Calculated properties

Calculations on Hf2CuP (P21/m, No. 11) with r2SCAN yield a heat of formation of -0.86 eV atom⁻¹.
Calculations on Lu2V2O7 (P-1, No. 2) with r2SCAN+U yield a heat of formation of -3.15 eV atom⁻¹.